Calculated properties

formula  space group  system  method  result
layered NbLiO2  -  Sb_Li defect, 1 in 8  MS0  theoretical E_gap (HOMO-LUMO) 0.487 eV
VNaCs2F6  #166  neutral Vac_V defect (site 2 of 2), 40-atom cell  LC-ωPBE  theoretical E_gap (HOMO-LUMO) 0.831 eV; total magnetization of the cell 3 μ_B; largest local magnetic moment (spin contribution) 1.023 μ_B
Ca3Sr3As4P2  #189  Ge_P defect, 1 in 6  r2SCAN+D3(BJ)-ATM  theoretical E_gap (HOMO-LUMO) 0.000 eV
Hg3S2Se  Cm  In substituting for Hg (next to 3 S and 1 Se), 1 in 18  HSE06 hybrid DFT  theoretical E_gap (HOMO-LUMO) 0.000 eV
Hf2N2O  #12  C_N defect (next to 4 Hf and 1 N), 8.33% C  HSE06@PBE  theoretical E_gap (HOMO-LUMO) 1.279 eV; total magnetization of the cell 1 μ_B; largest local magnetic moment (spin contribution) 0.143 μ_B
CaSrBa2S4  #10  P_S defect (next to 3 Ba, 1 Ca and 2 Sr), 1 in 16  HSE06 hybrid DFT  theoretical E_gap (HOMO-LUMO) 1.221 eV; total magnetization of the cell 1 μ_B; largest local magnetic moment (spin contribution) 0.641 μ_B
chalcopyrite SnCdAs2  -  Au_Sn defect, 1 in 8  r2SCAN meta-GGA  theoretical E_gap (HOMO-LUMO) 0.000 eV
SnGe2Si5  #38  Sb_Sn defect, 12.5% Sb  r2SCAN meta-GGA  theoretical E_gap (HOMO-LUMO) 0.000 eV